DFT results

PET-MAD-S 1.6 (machine-learned potential) predicts that the neutral Ga vacancy in Ti6Ga2N (P4/mmm) (36 atoms per supercell, pure elements as reference) has a formation energy of 3.4 eV.
WC gives K2AuBr4 (P4/mmm) a formation energy of -1.2 eV per atom.
DFT-PBEsol gives a Eu-on-La substitution in rhombohedral perovskite LaGaO3 (25% Eu doping) a lattice constant a of 5.506 Å, a lattice constant c of 13.22 Å, a mean distance from the doped site to its 3 nearest neighbours of 2.325 Å and a change in volume per atom of -0.994 %.
HISS+SOC gives TaMo (C2/m) a computed band gap of 0.0 eV.